First-principles data

[r2SCAN] B2 MnNi (space group Pm-3m, No. 221), single bismuth impurity atom (remark: it replaces Mn; with a chemical potential of -0.47 eV for the replaced atom): ΔH_sol (elemental solute reference) = 1.82 eV
[r²SCAN+rVV10] Rb1 Sb2(001) surface (space group C2/m, No. 12), Sb termination above Rb: surface energy σ = 0.22 J/m²
[HSE06] N6 W1 Zr3(110) surface (space group Cmc2_1, No. 36), N termination above ZrN, from the bulk band edges: ionization potential = 5.92 eV
[r²SCAN+U] O5 Sr1 V2(021) surface (space group Pmmn, No. 59), O termination above O and V: surface energy σ = 0.86 J/m²